Simulation summary

ZrTe2 (zirconium(IV) telluride) in R-3m was studied in r²SCAN+rVV10, where its states at the Fermi level equals 0.19 per eV per atom.
Ba8P3NCl4 in R-3m was studied in r²SCAN+rVV10, where its energy above hull equals 39 meV/atom, its cohesive energy equals 4.28 eV/atom and its density equals 4.23 g/cm³.
Within r²SCAN, Al5Si in Cmmm is found to have a formation energy of 0.10 eV per atom.
Ba5Al5Si in P-6m2 was studied in r²SCAN, where its states at the Fermi level per eV per atom of its element (Ba 5d) equals 0.25, its states at the Fermi level per eV per atom of its element (Al 3p) equals 0.28 and its states at the Fermi level per eV per atom of its element (Si 3p) equals 0.38.